DFT results

Calculations on Ag₂GeS₃ (Cmc2₁) with r2SCAN yield a mean longitudinal polar phonon of 29 meV.

With r2SCAN, we obtain for NaBiO2 (C2/c) a mean longitudinal polar phonon of 51 meV.

With r2SCAN, we obtain for NbFeSb (F-43m) a mean longitudinal polar phonon of 44 meV.

Calculations on La₂(SO₄)₃ (C2/c) with r2SCAN yield a mean longitudinal polar phonon of 52 meV.

With r2SCAN, we obtain for BaTi(PO₄)₂ (C2/m) a mean longitudinal polar phonon of 66 meV.

Calculations on DyVO4 (I41/a) with r2SCAN yield a mean longitudinal polar phonon of 63 meV.

With r2SCAN, we obtain for PtP₂O₇ (P-1) a mean longitudinal polar phonon of 98 meV.

With r2SCAN+rVV10 and r2SCAN, we obtain for ordered CdTe₀.₇₅Se₀.₂₅ (P-43m) a mean longitudinal polar phonon of 22 meV.

Calculations on CrVO4-type InPO₄ with r2SCAN yield a mean longitudinal polar phonon of 60 meV.

With r2SCAN, we obtain for La₂N₂S (C2/c) a mean longitudinal polar phonon of 42 meV.

With r2SCAN+rVV10 and r2SCAN, we obtain for P (Pm) a mean longitudinal polar phonon of 35 meV.

Calculations on ordered Sr₀.₅Ca₀.₅Te (R-3m) with r2SCAN+rVV10 and r2SCAN yield a mean longitudinal polar phonon of 24 meV.

Calculations on Cu2SiSe3 (Cmc21) with r2SCAN yield a mean longitudinal polar phonon of 36 meV.

Calculations on La2Zr2O5Se2 (I4/mmm) with r2SCAN yield a mean longitudinal polar phonon of 58 meV.

Calculations on Zn2P2S6 (R-3) with r2SCAN+rVV10 and r2SCAN yield a mean longitudinal polar phonon of 27 meV.

With r2SCAN+rVV10 and r2SCAN, we obtain for Cu₃TaTe₃Se (R3m) a mean longitudinal polar phonon of 21 meV.